Calculated properties

Formula & Case & Functional & Calculated energy gap [eV] & expt. \\
\hline
GaAs & based on the r2SCAN crystal structure & CAM-B3LYP & 3.49 & band gap 1.42 eV (300 K, bulk) \\